First-principles data

Task: estimate the HSE06 on r2SCAN geometries result for an O atom (bonded to 3 In and 1 Ga; 2.71 Å from the defect) at an O vacancy holding one H (charge -1; as H on metal; the missing O was bonded to 3 In and 1 Ga; nearest metals In at 1.6 Å, In at 1.8 Å, In at 2.2 Å, Zn at 3.5 Å and Ga at 3.6 Å) in amorphous InGaZnO4 (a-InGaZnO4) (remark: such values missed their lab check; a learned potential made the glass; metals trap two of the electrons, and in HSE06 such forms are almost never as stable as charge +1).
Answer: ¹⁷O C_Q 5.23 MHz